- Nb2MoRh in Fm-3m: GGA-PBEsol (remark: without LO-TO splitting) top optical phonon 219 cm⁻¹
- rhombohedral nickel subsulfide: r²SCAN energy of formation -0.4 eV per atom [expt.: formation enthalpy = -47.5 kcal/mol (298 K, H2-H2S equilibrium)]
- cubic Li1 Ni1 Sc1 Si1 in F-43m, -1.2% biaxial strain in the (001) plane: TASK calculated band gap 1.0 eV
- tetragonal Al1 B3 N4 in P-4m2: GLLB-SC calculated band gap 5.6 eV
- hexagonal N6 Nb5 Ta1 in P-62m: PET-OMat-S (machine-learned potential) shear modulus (Hill average) 177.1 GPa, Young's modulus (Hill average) 450.3 GPa, elastic constant C11 550.4 GPa, elastic constant C12 228.7 GPa, elastic constant C13 195.3 GPa, elastic constant C33 615.6 GPa
- In2Al2P3Sb in Pmm2, on the lattice of In2Al2P3As: r²SCAN calculated smallest direct gap 0.832 eV
- rhombohedral C1 Lu1 S1 Sc1 in R3m: MS-PBEl energy of formation -1.4 eV per atom
- tetragonal Ge4 Hf3 Sb4 Zr1 in I4mm, at 1 GPa: HISS calculated band gap 0.0 eV
- NiAs-type magnesium oxide: r²SCAN calculated smallest direct gap 5.377 eV [expt.: MgO (Fm-3m): band gap = 7.8 eV (direct)]
- trigonal Al1 In1 P2 in P3m1, -2.25% uniaxial strain along [0001]: GFN1-xTB (tight binding) energy relative to the unstrained cell 4.361 meV/atom, uniaxial stress, positive in tension -2.671 GPa
- orthorhombic Ag5 Pd1 in Cmmm, +2.4% biaxial strain in the (100) plane, other dimensions held: PET-MAD-S 1.6 (machine-learned potential) lowest optical phonon at the zone centre (negative if imaginary) 79.01 cm⁻¹
- rhombohedral Al1 In3 N3 Sb1 in R3m: AM05 energy of formation -0.1 eV per atom
- monoclinic Cd2 Se1 Te3 Zn2 in Cm: r²SCAN calculated band gap 1.1 eV
- Zr4N2TeSe in P-6m2: GGA-PBEsol elastic constant C33 285.3 GPa, elastic constant C44 109.0 GPa, Poisson's ratio (Hill average) 0.260, longitudinal speed of sound in a polycrystal 6.076 km/s, transverse speed of sound in a polycrystal 3.462 km/s, elastic Debye temperature 451.7 K
- trigonal Mn2 Ni1 Pt9 in P-3m1, +0.8% biaxial strain in the (0001) plane: PBEsol+DMFT largest lasting moment of a d shell in the paramagnet 3.916 μB, largest instantaneous moment of a d shell 4.028 μB
- NaLuPo2 in R-3m: GGA-PBEsol lowest optical phonon at the zone centre (negative if imaginary) 69.27 cm⁻¹
- trigonal Cs6 O1 Te2 in P-3m1: r2SCAN+D4 (remark: doubtful) hole mass (harmonic mean over directions) 1.678 m_e
- MnV2S6 in C2/m: rVV10 (remark: without LO-TO splitting) top optical phonon 428 cm⁻¹
- trigonal Ca3 S2 Te1 in P-3m1, -2.25% biaxial strain in the (0001) plane, other dimensions held: PET-OMat-S (machine-learned potential) energy relative to the unstrained cell 10.05 meV/atom, mean in-plane stress, positive in tension -2.854 GPa
- monoclinic Al1 As2 B3 N2 in Cm: HSE calculated smallest direct gap 0.379 eV, hole mass (harmonic mean over directions) 0.329 m_e
- AgSbSe in C2/m: r²SCAN volume 26 Å³ per atom
- cubic Ag3 Cu1 in Pm-3m: rMS-RPBEl density of states within about 0.2 eV of the Fermi level 0.267 states/eV per atom
- CaIrCu in Imma: PET-OMAD-S (machine-learned potential) (remark: without LO-TO splitting) top optical phonon 246 cm⁻¹
- monoclinic Mo1 Nb2 Ru1 in C2/m: r²SCAN electron-phonon coupling constant λ 0.456, electrons' mean free path at 300 K 7.926 nm